Calculated properties

Ta$_{2}$O$_{5}$ (tantalum oxide) (Cmmm), S substitutional on O (site 3 of 3), 1/30 substitution by MACE-MPA-0 (machine-learned potential) -> substitutional energy 4.31 eV
PbZnSe$_{2}$ (lead zinc selenide) (P6$_{3}$mc), 2D sheet, 3L by vdW-DF2 (remark: doubtful: the k-mesh, or the interpolation on it, may be too coarse) -> work function Φ 2.59 eV
CuMnRhSe4 (Imma), Sb substituting for Se (next to 1 Cu, 2 Mn and 1 Rh), 1 in 16 by DFT-r2SCAN (remark: not the ground state) -> a 7.267 Å, b 7.434 Å, unit cell dimension c 10.36 Å, average distance from the impurity site to the 4 nearest atoms 2.621 Å, volumetric strain based on volume per atom 0.965 %
PbSnS$_{2}$ (lead tin sulfide) (R-3m), Ga substitutional on Sn, 1/8 substitution by DFT-PBEsol -> substitutional energy 0.54 eV
ZnSiO$_{3}$(11-20) surface (R3m), film thickness 9.4 Å by DFT-HSE06 -> E$_{vac}$ − E$_{CBM}$ 3.40 eV
CsRbAg$_{2}$Br$_{6}$ (cesium rubidium silver bromide) (I-4m2) by PET-OMat-S (machine-learned potential) -> V/N 34.2 Å^3/atom
LuPb$_{2}$SbO$_{6}$ (C2/m), neutral H interstitial, calculated in a cell of 30 atoms by DFT-PBEsol (remark: doubtful: the cell's symmetry or starting geometry may have kept it from a lower structure) -> total magnetization of the cell 1 μ_B, maximum local spin moment 0.417 μ_B
intermetallic Co$_{3}$PtNi$_{3}$ (P6$_{3}$/m) by EAM (force field) -> compression modulus 192 GPa